First-principles data

Pt₂Hf₃Mg in P4/mmm, tetragonal by MS-PBEl → formation energy -0.6 eV atom⁻¹